{"compound": "trigonal Mg3Pd4Al2", "space_group": "P-3m1, trigonal", "system": "Cd-on-Pd substitution (Cd_Pd) (8-fold site), 1 in 16", "method": "N12", "remark": "doubtful: it includes the strain energy of another functional's geometry", "substitution energy [eV]": 1.7}
{"compound": "2H delafossite copper gallium oxide", "system": "Sn-on-Ga substitution (Sn_Ga), 1 in 8", "method": "r²SCAN", "remark": "doubtful: it includes the strain energy of another functional's geometry", "substitution energy [eV]": 2.7}
{"compound": "trigonal Ba3Au2Zn2P4", "space_group": "P-3m1, trigonal", "system": "Hg-on-Zn substitution (Hg_Zn), 1 in 8", "method": "PET-MAD-S 1.6 (machine-learned potential)", "substitution energy [eV]": 0.9}
{"compound": "monoclinic In4Al2NP5", "space_group": "Pm, monoclinic", "system": "Ge-on-Al substitution (Ge_Al) (site 2 of 2), 1 in 4", "method": "HSE06", "substitution energy [eV]": 1.9}
{"compound": "Mg2AgInTe4", "space_group": "I-42m", "system": "Cd substituting for In, 1 in 5", "method": "MACE-MPA-0 (machine-learned potential)", "substitution energy [eV]": 0.1}
{"compound": "cubic Y3AlN", "space_group": "Pm-3m, cubic", "system": "Zn-on-Al substitution (Zn_Al), 1 in 7", "method": "r2SCAN+rVV10", "substitution energy [eV]": 0.5}
{"compound": "tetragonal MnFe3Co3Pt", "space_group": "P4mm, tetragonal", "system": "Cu-on-Mn substitution (Cu_Mn), 1 in 4", "method": "GGA-PBEsol", "remark": "not the ground state", "substitution energy [eV]": 0.1}
{"compound": "CaGa4O7", "space_group": "C2/c", "system": "Be substituting for Ga (site 2 of 2), 1 in 8", "method": "GGA-PBEsol", "substitution energy [eV]": 1.0}
{"compound": "tetragonal Ca2Ni3GaSi4", "space_group": "P-4m2, tetragonal", "system": "Hf-on-Ca substitution (Hf_Ca), 1 in 8", "method": "GGA-PBEsol", "substitution energy [eV]": -0.3}
{"compound": "scheelite lutetium orthovanadate", "system": "Dy-on-Lu substitution (Dy_Lu), 1 in 4", "method": "GGA-PBEsol", "substitution energy [eV]": 0.2}
{"compound": "triclinic TaMo4Se10", "space_group": "P1, triclinic", "system": "W-on-Mo substitution (W_Mo) (site 3 of 4), 1 in 8", "method": "LDA", "remark": "doubtful: it includes the strain energy of another functional's geometry", "substitution energy [eV]": 0.4}
{"compound": "Co2AgS4", "space_group": "I41/amd", "system": "B substituting for S, 1 in 16", "method": "r²SCAN", "substitution energy [eV]": 2.4}
{"compound": "orthorhombic Y3ScO6", "space_group": "Cmc21, orthorhombic", "system": "Al-on-Sc substitution (Al_Sc), 1 in 4", "method": "GGA-PBEsol", "remark": "doubtful: two programs disagree under PBEsol", "substitution energy [eV]": 1.3}
{"compound": "Cu3SbSe4", "space_group": "Pmn21", "system": "Bi substituting for Se (site 1 of 3), 1 in 16", "method": "r²SCAN", "substitution energy [eV]": 1.2}
{"compound": "tetragonal Al2PBi", "space_group": "I-42d, tetragonal", "system": "Ge-on-P substitution (Ge_P), 1 in 8", "method": "GGA-PBEsol", "substitution energy [eV]": 1.6}
{"compound": "tetragonal NbFeNi2", "space_group": "I4/mmm, tetragonal", "system": "Ta-on-Nb substitution (Ta_Nb), 1 in 9", "method": "r2SCAN+rVV10", "remark": "doubtful: it includes the strain energy of another functional's geometry", "substitution energy [eV]": -0.2}
{"compound": "monoclinic Pb5Sn2S5Se2", "space_group": "Cm, monoclinic", "system": "Al-on-Pb substitution (Al_Pb) (site 1 of 5), 1 in 15", "method": "HSE06", "substitution energy [eV]": 0.0}
{"compound": "orthorhombic BaLaAuTe3", "space_group": "Cmcm, orthorhombic", "system": "Mg-on-Au substitution (Mg_Au), 1 in 6", "method": "r2SCAN+rVV10", "remark": "doubtful: it includes the strain energy of another functional's geometry", "substitution energy [eV]": -0.6}
{"compound": "HfSn2PtSe8", "space_group": "P3m1", "system": "Ga substituting for Sn (site 1 of 2), 1 in 6", "method": "HSE06+D3(BJ)", "remark": "doubtful: it includes the strain energy of another functional's geometry", "substitution energy [eV]": 0.6}
{"compound": "monoclinic rhenium(III) iodide", "space_group": "P21/m, monoclinic", "system": "Cl-on-I substitution (Cl_I) (site 3 of 6), 1 in 18", "method": "r2SCAN+rVV10", "substitution energy [eV]": -0.8}
{"compound": "Pb3Sn2S2Se3", "space_group": "R3m", "system": "Te substituting for S (next to 6 Pb), 1 in 8", "method": "optB86b-vdW", "remark": "doubtful: it includes the strain energy of another functional's geometry", "substitution energy [eV]": 0.9}
{"compound": "orthorhombic Ti3Pt2Zn", "space_group": "Pmma, orthorhombic", "system": "Mn-on-Ti substitution (Mn_Ti) (next to 6 Pt, 4 Ti and 2 Zn), 1 in 12", "method": "r2SCAN+rVV10", "remark": "doubtful: it includes the strain energy of another functional's geometry", "substitution energy [eV]": 0.7}
{"compound": "orthorhombic ZrPdSi", "space_group": "Pnma, orthorhombic", "system": "Sn-on-Pd substitution (Sn_Pd), 1 in 8", "method": "MS1", "remark": "doubtful: it includes the strain energy of another functional's geometry", "substitution energy [eV]": 2.7}
{"compound": "trigonal InGa5N3As3", "space_group": "P3m1, trigonal", "system": "C-on-N substitution (C_N) (site 1 of 3), 1 in 12", "method": "r²SCAN", "substitution energy [eV]": 1.2}
{"compound": "rhombohedral ScInSe2", "space_group": "R3m, rhombohedral", "system": "Br-on-Se substitution (Br_Se) (site 2 of 2), 1 in 14", "method": "HSE06", "remark": "doubtful: it includes the strain energy of another functional's geometry", "substitution energy [eV]": 0.2}
{"compound": "tetragonal CaSi3", "space_group": "I4/mmm, tetragonal", "system": "Al-on-Si substitution (Al_Si) (site 2 of 2), 1 in 48", "method": "PET-OMat-S (machine-learned potential)", "substitution energy [eV]": -0.1}
{"compound": "SrCaRh2Ge2", "space_group": "P4mm", "system": "Cd substituting for Ca, 1 in 4", "method": "MS0", "remark": "doubtful: it includes the strain energy of another functional's geometry", "substitution energy [eV]": 1.0}
{"compound": "Ti3AlB4", "space_group": "Pmmm", "system": "In substituting for Al, 1 in 4", "method": "optB88-vdW", "remark": "doubtful: it includes the strain energy of another functional's geometry", "substitution energy [eV]": 1.2}
{"compound": "triclinic Fe3Co3Ni", "space_group": "P1, triclinic", "system": "Ga-on-Co substitution (Ga_Co) (next to 4 Co, 6 Fe and 4 Ni), 1 in 12", "method": "GGA-PBEsol", "substitution energy [eV]": -0.7}
{"compound": "Au2AgIn2Sn", "space_group": "P-4m2", "system": "Bi substituting for Sn, 1 in 4", "method": "PET-OMat-S (machine-learned potential)", "substitution energy [eV]": 0.5}
{"compound": "Sc6Al2N", "space_group": "Fm-3m", "system": "Ga substituting for Al, 1 in 8", "method": "OFR2", "remark": "doubtful: it includes the strain energy of another functional's geometry", "substitution energy [eV]": -0.3}
{"compound": "monoclinic Cu3In", "space_group": "C2/m, monoclinic", "system": "Ga-on-In substitution (Ga_In), 1 in 8", "method": "GGA-PBEsol", "substitution energy [eV]": -0.5}